Calculated properties

LAK run on monoclinic Ge3SiTiW (Cm) finished: density of states N(E) averaged over approximately E_F ± 0.2 eV = 0.302 states/eV per atom
vdW-DF3-opt1 run on trigonal CGa2NTa4 (P-3m1) finished: density of states N(E) averaged over approximately E_F ± 0.2 eV = 0.332 states/eV per atom
HISS run on tetragonal AgPtTi2 (P4/mmm) finished: density of states N(E) averaged over approximately E_F ± 0.2 eV = 0.843 states/eV per atom, average Fermi velocity = 4.687 10⁵ m/s
GGA-PBEsol run on tetragonal AuHfTi (P4/nmm) finished: density of states N(E) averaged over approximately E_F ± 0.2 eV = 0.429 states/eV per atom, G_VRH = 58.30 GPa, polycrystalline Young's modulus (Hill) = 154.4 GPa, stiffness matrix element C11 = 221.6 GPa, stiffness matrix element C12 = 90.76 GPa, stiffness matrix element C13 = 126.2 GPa